monoclinic ZrO<sub>2</sub>, Ga at the Zr position paired with C at the O position (GaZr–CO), charge +2, spin 1/2, on the O site with 3 Zr at a mean 2.09 Å, about C1 symmetry, nucleus: Zr with 7 O at 2.05 to 2.28 Å, 3.11 Å from the atom with the most spin by r2SCAN on HSE06 geometries (remark: the isotropic part is numerically unsure by about 3 MHz; the isotropic part lacks core polarization; in a test radical the isotropic part was over 25% off the all-electron value) → isotropic ⁹¹Zr HFCC -10.5 MHz
HfZrO4 (Pc), La on Hf's site next to W on Hf's site, polar orthorhombic phase, Hf and Zr in alternate (001) planes, charge -1, spin 1, about C1 symmetry, nucleus: Zr with 7 O at 2.01 to 2.34 Å, 3.44 Å from the atom with the most spin by DD-PBE0 on HSE06 geometries (remark: hardly checked against measurements for such a metal; the isotropic part is numerically unsure by about 3 MHz; the isotropic part lacks core polarization) → isotropic ⁹¹Zr HFCC -4.96 MHz